- NbTiSSe3 in P3m1: DFT (LDA) average DOS within approximately ±0.2 eV of the Fermi level 0.564 states/eV per atom
- Y2C electride in R-3m: AM05 average DOS within approximately ±0.2 eV of the Fermi level 0.943 states/eV per atom, Fermi-surface average of v_F 2.159 10⁵ m/s
- Ti2MoAl3 in Cmmm: N12 average DOS within approximately ±0.2 eV of the Fermi level 0.688 states/eV per atom
- PtPd2Li in P4/mmm: DFT-r2SCAN average DOS within approximately ±0.2 eV of the Fermi level 0.773 states/eV per atom, Fermi-surface average of v_F 3.867 10⁵ m/s, free-carrier plasma energy averaged over all directions 5.818 eV, bare in-plane plasma frequency ω_p,ab 5.440 eV, c-axis Drude plasma frequency 6.509 eV, product of resistivity and electron mean free path, averaged over directions 8.145 10⁻¹⁶ Ω m²
- Pt2CuGa in I4/mmm: optB86b-vdW average DOS within approximately ±0.2 eV of the Fermi level 0.253 states/eV per atom, Fermi-surface average of v_F 9.591 10⁵ m/s
- HfRuRhGa in F-43m: DFT (LDA) average DOS within approximately ±0.2 eV of the Fermi level 0.090 states/eV per atom, G_VRH 107.0 GPa, aggregate Young's modulus Y (VRH) 278.4 GPa, C11 371.8 GPa, C12 164.1 GPa, C44 109.1 GPa
- Cu3Au-type TaIr3, under 8 GPa: DFT-r2SCAN average DOS within approximately ±0.2 eV of the Fermi level 0.301 states/eV per atom, Fermi-surface average of v_F 6.869 10⁵ m/s
- LuAs2P in Pm: DFT-PBEsol average DOS within approximately ±0.2 eV of the Fermi level 0.145 states/eV per atom, Fermi-surface average of v_F 3.956 10⁵ m/s